{"compound": "oxygen vacancy, low-density amorphous InGaZnO4, 5.53 g/cc", "system": "realization no. 3 of the 168-atom cell", "method": "DD-PBE0", "remark": "a learned potential made the glass; not checked against measurements; corrected for the glass's own relaxation", "minimax barrier for long-range diffusion starting at the lowest-energy site, charge state +2 [eV]": 1.39}
{"compound": "interstitial H in amorphous Ga-Zn oxide (Ga:Zn = 5:1)", "system": "174-atom sample no. 8", "method": "DD-PBE0", "remark": "a learned potential made the glass; the activation energy is too high, to judge by measurements", "minimax barrier for long-range diffusion starting at the lowest-energy site, charge state +1 [eV]": 1.43}
{"compound": "interstitial H in amorphous In-Ga-Zn oxide (In:Ga:Zn = 2:3:1)", "system": "174-atom sample no. 3", "method": "HSE06 (relaxed in HSE06)", "remark": "a learned potential made the glass; the activation energy is too high, to judge by measurements", "minimax barrier for long-range diffusion starting at the lowest-energy site, charge state +1 [eV]": 1.28}
{"compound": "oxygen vacancy in amorphous In–Ga–O (In:Ga = 2:1)", "system": "realization no. 6 of the 180-atom cell", "method": "DD-PBE0", "remark": "a learned potential made the glass; not checked against measurements; corrected for the glass's own relaxation", "minimax barrier for long-range diffusion starting at the lowest-energy site, charge state +2 [eV]": 1.67}
{"compound": "V_O in a-In-Ga-Zn-O (In:Ga:Zn = 2:1:3)", "system": "realization no. 3 of the 162-atom cell", "method": "HISS", "remark": "a learned potential made the glass; not checked against measurements; a lower path may be missing", "minimax barrier for long-range diffusion starting at the lowest-energy site, charge state +2 [eV]": 1.48}
{"compound": "interstitial H in amorphous Ga2O3", "system": "180-atom sample no. 6", "method": "HSE06 hybrid DFT", "remark": "a learned potential made the glass; the activation energy is too high, to judge by measurements", "minimax barrier for long-range diffusion starting at the lowest-energy site, charge state +1 [eV]": 1.66}
{"compound": "H interstitial in amorphous In-Ga-Zn-O (In:Ga:Zn = 3:2:1)", "system": "realization no. 1 of the 174-atom cell", "method": "HSE06 hybrid DFT", "remark": "a learned potential made the glass; the activation energy is too high, to judge by measurements", "minimax barrier for long-range diffusion starting at the lowest-energy site, charge state +1 [eV]": 1.22}